- GaInCdSe$_{2}$Te$_{2}$ [C2, No. 5], uniaxial strain ∥ [001]: -2.4%: DFT (r2SCAN) strain energy 1.593 meV/atom, axial stress under uniaxial loading (tensile positive) -0.660 GPa
- CaKBN$_{2}$ [I$\bar{4}$m2, No. 119]: DFT-LDA enthalpy of formation -0.91 eV atom⁻¹
- NiPtHf$_{2}$Ge$_{2}$ [R3m, No. 160]: hybrid DFT (HSE06) mass density 11.70 g/cm³, average nearest-neighbor distance 2.546 Å, a-axis lattice constant 4.234 Å, lattice constant c 20.74 Å, average first-shell bond length around the Hf site 2.747 Å
- Au2In2PdSb [R3m]: HSE03 atomic volume 22.7 Å³/atom